DFT results

LC-ωPBE-D3(BJ)/SMD//B3LYP-D4 with no outer waters run on aqueous conversion of [Sc(HO2)3(H2O)3] (distorted dodecahedral, singlet, ligand bound by 3 O and 2 OH, protonated at O and coordinated O ×2) to [Sc(HO2)3(H2O)] (pentagonal bipyramidal, singlet, ligand bound by 3 O and 3 OH, protonated at coordinated O ×3), balanced by liquid water; ligand, in any protonation state: peroxide (remark: not checked against measurements) finished: standard Gibbs energy change (ΔG°, 25 °C) = -13.5 kJ/mol
ωB97M-V/SMD//B3LYP-D4 with no outer waters run on the aqueous conversion of [WO2(C2H3O2)2(OH)2]²⁻ (distorted octahedral, singlet, ligand bound by 2 carboxyl O) to [WO3(C2H3O2)2]²⁻ (octahedral, singlet, ligand bound by 3 carboxyl O), balanced by liquid water; ligand, in any protonation state: acetate (remark: not checked against measurements) finished: standard Gibbs energy change (ΔG°, 25 °C) = 0.9 kJ/mol
r2SCAN-D4/SMD//B3LYP-D4 with no outer waters run on aqueous conversion of [In(CN)(H2O)6]²⁺ (pentagonal bipyramidal, singlet, ligand bound by 1 C) to [In(CN)(H2O)5]²⁺ (octahedral, singlet, ligand bound by 1 C), balanced by liquid water; ligand, in any protonation state: cyanide (remark: not checked against measurements) finished: standard Gibbs energy change (ΔG°, 25 °C) = -14.4 kJ/mol
ωB97M-V/SMD//B3LYP-D4 with no outer waters run on aqueous conversion of [Cd(HO2)2(H2O)4] (octahedral, singlet, ligand bound by 2 O, protonated at O ×2) to [Cd(HO2)(H2O2)(OH)(H2O)2] (square pyramidal, singlet, ligand bound by 1 O and 1 OH, protonated at O ×2 and coordinated O), balanced by liquid water; ligand, in any protonation state: peroxide (remark: not checked against measurements) finished: standard Gibbs energy change (ΔG°, 25 °C) = -3.8 kJ/mol
PBE0-D3(BJ)/SMD//B3LYP-D4 with no outer waters run on aqueous conversion of [In(C3H4N2)(OH)(H2O)4]²⁺ (octahedral, singlet, ligand bound by 1 ring N, protonated at ring N) to [In(C3H4N2)(OH)(H2O)5]²⁺ (pentagonal bipyramidal, singlet, ligand bound by 1 ring N, protonated at ring N), balanced by liquid water; ligand, in any protonation state: imidazole (remark: not checked against measurements) finished: standard Gibbs energy change (ΔG°, 25 °C) = 20.1 kJ/mol
PBE0-D3(BJ)/SMD//B3LYP-D4 with no outer waters run on aqueous conversion of [Fe(C3H5NO2S)(H2O)3]⁺ (octahedral, sextet, ligand bound by 1 amine N, 1 carboxyl O and 1 thiol S) to [Fe(C3H6NO2S)(OH)(H2O)2]⁺ (trigonal bipyramidal, sextet, ligand bound by 1 carboxyl O and 1 thiol S, protonated at amine N), balanced by liquid water; ligand, in any protonation state: L-cysteinate (remark: not checked against measurements; a ligand is largely a radical, so the oxidation state is only formal) finished: standard Gibbs energy change (ΔG°, 25 °C) = 22.3 kJ/mol
r2SCAN-D4/SMD//B3LYP-D4 with no outer waters run on aqueous conversion of [ZrF(H2O)7]³⁺ (dodecahedral, singlet) to [ZrF(H2O)8]³⁺ (tricapped trigonal prismatic, singlet), balanced by liquid water (remark: not checked against measurements) finished: standard Gibbs energy change (ΔG°, 25 °C) = 16.2 kJ/mol
r2SCAN-D4/SMD//B3LYP-D4 with no outer waters run on aqueous conversion of [Ge(HO2)(OH)5]²⁻ (octahedral, singlet, ligand bound by 1 O, protonated at O) to [Ge(O2)(OH)4]²⁻ (trigonal bipyramidal, singlet, ligand bound by 1 O), balanced by liquid water; ligand, in any protonation state: peroxide (remark: not checked against measurements) finished: standard Gibbs energy change (ΔG°, 25 °C) = 24.7 kJ/mol
PBE0-D3(BJ)/SMD//B3LYP-D4 with no outer waters run on aqueous conversion of [Pb(NH3)3(H2O)2]²⁺ (roughly square pyramidal, singlet) to [Pb(NH3)3]²⁺ (trigonal pyramidal, singlet), balanced by liquid water (remark: not checked against measurements) finished: standard Gibbs energy change (ΔG°, 25 °C) = -9.5 kJ/mol
LC-ωPBE-D3(BJ)/SMD//B3LYP-D4 with no outer waters run on the aqueous conversion of [CdCl2(OH)(H2O)2]⁻ (trigonal bipyramidal, singlet) to [CdCl2(OH)]⁻ (trigonal planar, singlet), balanced by liquid water (remark: not checked against measurements) finished: standard Gibbs energy change (ΔG°, 25 °C) = -6.0 kJ/mol
r2SCAN-D4/SMD//B3LYP-D4 with no outer waters run on the aqueous conversion of [SiO(H2SiO4)(H3SiO4)(OH)]²⁻ (tetrahedral, singlet, ligand bound by 2 O, protonated at O ×5) to [Si(H2SiO4)(H3SiO4)(OH)3]²⁻ (trigonal bipyramidal, singlet, ligand bound by 2 O, protonated at O ×5), balanced by liquid water; ligand, in any protonation state: silicate (remark: not checked against measurements) finished: standard Gibbs energy change (ΔG°, 25 °C) = 29.5 kJ/mol
ωB97M-V/SMD//B3LYP-D4 with no outer waters run on the aqueous conversion of [Fe(C2H3O2)2(H2O)4]⁺ (octahedral, sextet, ligand bound by 2 carboxyl O) to [Fe(C2H3O2)2(H2O)3]⁺ (pentagonal bipyramidal, sextet, ligand bound by 4 carboxyl O), balanced by liquid water; ligand, in any protonation state: acetate (remark: not checked against measurements) finished: standard Gibbs energy change (ΔG°, 25 °C) = -7.2 kJ/mol
ωB97M-V/SMD//B3LYP-D4 with no outer waters run on aqueous conversion of [VO2(H2PO4)(OH)]⁻ (tetrahedral, singlet, ligand bound by 1 phosphoryl O, protonated at phosphoryl O ×2) to [VO(HPO4)(OH)2]⁻ (square pyramidal, singlet, ligand bound by 2 phosphoryl O, protonated at phosphoryl O), balanced by liquid water; ligand, in any protonation state: phosphate (remark: not checked against measurements) finished: standard Gibbs energy change (ΔG°, 25 °C) = 12.7 kJ/mol
LC-ωPBE-D3(BJ)/SMD//B3LYP-D4 with no outer waters run on the aqueous conversion of [Cu(C10H12N2O8)(H2O)]³⁻ (distorted trigonal bipyramidal, singlet, ligand bound by 2 amine N and 2 carboxyl O) to [Cu(C10H12N2O8)(H2O)]³⁻ (trigonal bipyramidal, singlet, ligand bound by 2 amine N and 2 carboxyl O), ligand, in any protonation state: ethylenediaminetetraacetate (remark: not checked against measurements) finished: standard Gibbs energy change (ΔG°, 25 °C) = 3.2 kJ/mol
PBE0-D3(BJ)/SMD//B3LYP-D4 with no outer waters run on aqueous conversion of [AsO(OH)3] (tetrahedral, singlet) to [As(OH)5] (trigonal bipyramidal, singlet), balanced by liquid water (remark: not checked against measurements) finished: standard Gibbs energy change (ΔG°, 25 °C) = 18.9 kJ/mol
ωB97M-V/SMD//B3LYP-D4 with 12 explicit outer waters and a learned potential's vibrations run on aqueous conversion of [Hf(C3H2O4)(OH)2(H2O)4] (dodecahedral, singlet, ligand bound by 2 carboxyl O) to [Hf(C3H2O4)(OH)2(H2O)3] (pentagonal bipyramidal, singlet, ligand bound by 2 carboxyl O), balanced by liquid water; ligand, in any protonation state: malonate (remark: not checked against measurements; unsure by about 10 kJ/mol) finished: standard Gibbs energy change (ΔG°, 25 °C) = 6.0 kJ/mol
ωB97M-V/SMD//B3LYP-D4 with no outer waters run on aqueous conversion of [MoO3(H3SiO4)2(H2O)]²⁻ (distorted octahedral, singlet, ligand bound by 2 O, protonated at O ×6) to [MoO2(H3SiO4)2(OH)2]²⁻ (octahedral, singlet, ligand bound by 2 O, protonated at O ×6), balanced by liquid water; ligand, in any protonation state: silicate (remark: not checked against measurements) finished: standard Gibbs energy change (ΔG°, 25 °C) = 10.1 kJ/mol
LC-ωPBE-D3(BJ)/SMD//B3LYP-D4 with no outer waters run on the aqueous conversion of [In(C5H7NO4)(H2O)3]⁺ (distorted octahedral, singlet, ligand bound by 1 amine N and 2 carboxyl O) to [In(C5H7NO4)(H2O)4]⁺ (pentagonal bipyramidal, singlet, ligand bound by 1 amine N and 2 carboxyl O), balanced by liquid water; ligand, in any protonation state: L-glutamate (remark: not checked against measurements) finished: standard Gibbs energy change (ΔG°, 25 °C) = 31.3 kJ/mol
ωB97M-V/SMD//B3LYP-D4 with no outer waters run on aqueous conversion of [Cu(C6H6O7)(H2O)3] (octahedral, doublet, ligand bound by 1 alcohol OH and 2 carboxyl O, protonated at carboxyl O and coordinated alcohol O) to [Cu(C6H6O7)(H2O)2] (square pyramidal, doublet, ligand bound by 1 alcohol OH and 2 carboxyl O, protonated at carboxyl O and coordinated alcohol O), balanced by liquid water; ligand, in any protonation state: citrate (remark: not checked against measurements) finished: standard Gibbs energy change (ΔG°, 25 °C) = -2.0 kJ/mol
PBE0-D3(BJ)/SMD//B3LYP-D4 with no outer waters run on aqueous conversion of [Hf(HO2)2(O2)(OH)2]²⁻ (distorted pentagonal bipyramidal, singlet, ligand bound by 4 O and 1 OH, protonated at O and coordinated O) to [Hf(HO2)3(OH)3]²⁻ (pentagonal bipyramidal, singlet, ligand bound by 3 O and 1 OH, protonated at O ×2 and coordinated O), balanced by liquid water; ligand, in any protonation state: peroxide (remark: not checked against measurements) finished: standard Gibbs energy change (ΔG°, 25 °C) = 17.9 kJ/mol
r2SCAN-D4/SMD//B3LYP-D4 with no outer waters run on the aqueous conversion of [NbO(C6H5O2)(OH)2(H2O)] (distorted octahedral, singlet, ligand bound by 1 phenolic O and 1 phenolic OH, protonated at coordinated phenolic O) to [Nb(C6H4O2)(OH)3(H2O)] (octahedral, singlet, ligand bound by 2 phenolic O), balanced by liquid water; ligand, in any protonation state: catecholate (remark: not checked against measurements) finished: standard Gibbs energy change (ΔG°, 25 °C) = -19.5 kJ/mol
PBE0-D3(BJ)/SMD//B3LYP-D4 with no outer waters run on the aqueous conversion of [Cd(C2H6O7P2)(H2O)4] (octahedral, singlet, ligand bound by 2 phosphoryl O, protonated at alcohol O and phosphoryl O ×2) to [Cd(C2H6O7P2)(H2O)3] (trigonal bipyramidal, singlet, ligand bound by 2 phosphoryl O, protonated at alcohol O and phosphoryl O ×2), balanced by liquid water; ligand, in any protonation state: 1-hydroxyethane-1,1-diphosphonate (remark: not checked against measurements) finished: standard Gibbs energy change (ΔG°, 25 °C) = 4.3 kJ/mol
ωB97M-V/SMD//B3LYP-D4 with no outer waters run on aqueous conversion of [TiO(H2PO4)(H2O)4]⁺ (distorted octahedral, singlet, ligand bound by 1 phosphoryl O, protonated at phosphoryl O ×2) to [TiO(H2PO4)(H2O)3]⁺ (square pyramidal, singlet, ligand bound by 1 phosphoryl O, protonated at phosphoryl O ×2), balanced by liquid water; ligand, in any protonation state: phosphate (remark: not checked against measurements) finished: standard Gibbs energy change (ΔG°, 25 °C) = 7.4 kJ/mol
LC-ωPBE-D3(BJ)/SMD//B3LYP-D4 with no outer waters run on aqueous conversion of [CuF(H2O)5]⁺ (octahedral, doublet) to [CuF(H2O)4]⁺ (square pyramidal, doublet), balanced by liquid water (remark: not checked against measurements) finished: standard Gibbs energy change (ΔG°, 25 °C) = -4.0 kJ/mol
r2SCAN-D4/SMD//B3LYP-D4 with no outer waters run on aqueous conversion of [Cu(C2H3O2)2(H2O)3] (square pyramidal, doublet, ligand bound by 2 carboxyl O) to [Cu(C2H3O2)2(H2O)2] (square pyramidal, doublet, ligand bound by 3 carboxyl O), balanced by liquid water; ligand, in any protonation state: acetate (remark: not checked against measurements) finished: standard Gibbs energy change (ΔG°, 25 °C) = -1.5 kJ/mol
ωB97M-V/SMD//B3LYP-D4 with no outer waters run on aqueous conversion of [MoCl(OH)4(H2O)]⁻ (distorted octahedral, triplet) to [MoCl(OH)4]⁻ (trigonal bipyramidal, triplet), balanced by liquid water (remark: not checked against measurements) finished: standard Gibbs energy change (ΔG°, 25 °C) = -10.3 kJ/mol
LC-ωPBE-D3(BJ)/SMD//B3LYP-D4 with no outer waters run on aqueous conversion of [Fe(C4H5NO4)(H2O)3]⁺ (octahedral, sextet, ligand bound by 1 amine N and 2 carboxyl O) to [Fe(C4H6NO4)(OH)(H2O)2]⁺ (octahedral, sextet, ligand bound by 1 amine N and 2 carboxyl O, protonated at carboxyl O), balanced by liquid water; ligand, in any protonation state: iminodiacetate (remark: not checked against measurements) finished: standard Gibbs energy change (ΔG°, 25 °C) = 19.0 kJ/mol
ωB97M-V/SMD//B3LYP-D4 with no outer waters run on aqueous conversion of [Hf(HO2)(O2)(OH)3(H2O)]²⁻ (distorted pentagonal bipyramidal, singlet, ligand bound by 3 O, protonated at O) to [Hf(HO2)2(OH)4]²⁻ (octahedral, singlet, ligand bound by 2 O, protonated at O ×2), balanced by liquid water; ligand, in any protonation state: peroxide (remark: not checked against measurements) finished: standard Gibbs energy change (ΔG°, 25 °C) = 1.4 kJ/mol
ωB97M-V/SMD//B3LYP-D4 with no outer waters run on aqueous conversion of [Hf(HPO4)(H2PO4)(OH)(H2O)3] (pentagonal bipyramidal, singlet, ligand bound by 3 phosphoryl O, protonated at phosphoryl O ×3) to [Hf(HPO4)(H2PO4)(OH)(H2O)4] (pentagonal bipyramidal, singlet, ligand bound by 2 phosphoryl O, protonated at phosphoryl O ×3), balanced by liquid water; ligand, in any protonation state: phosphate (remark: not checked against measurements) finished: standard Gibbs energy change (ΔG°, 25 °C) = 27.9 kJ/mol
PBE0-D3(BJ)/SMD//B3LYP-D4 with no outer waters run on aqueous conversion of [Hf(O2)(OH)3(H2O)2]⁻ (distorted pentagonal bipyramidal, singlet, ligand bound by 2 O) to [Hf(HO2)(OH)4(H2O)]⁻ (octahedral, singlet, ligand bound by 1 O, protonated at O), balanced by liquid water; ligand, in any protonation state: peroxide (remark: not checked against measurements) finished: standard Gibbs energy change (ΔG°, 25 °C) = 3.8 kJ/mol
r2SCAN-D4/SMD//B3LYP-D4 with no outer waters run on aqueous conversion of [Zn(C3H2O4)(OH)(H2O)3]⁻ (distorted trigonal bipyramidal, singlet, ligand bound by 1 carboxyl O) to [Zn(C3H2O4)(OH)(H2O)]⁻ (tetrahedral, singlet, ligand bound by 2 carboxyl O), balanced by liquid water; ligand, in any protonation state: malonate (remark: not checked against measurements) finished: standard Gibbs energy change (ΔG°, 25 °C) = -21.1 kJ/mol
PBE0-D3(BJ)/SMD//B3LYP-D4 with no outer waters run on aqueous conversion of [TaO(C2H4NO2)(OH)2(H2O)] (distorted octahedral, singlet, ligand bound by 1 amine N and 1 carboxyl O) to [Ta(C2H4NO2)(OH)4] (octahedral, singlet, ligand bound by 1 amine N and 1 carboxyl O), balanced by liquid water; ligand, in any protonation state: glycinate (remark: not checked against measurements) finished: standard Gibbs energy change (ΔG°, 25 °C) = -7.6 kJ/mol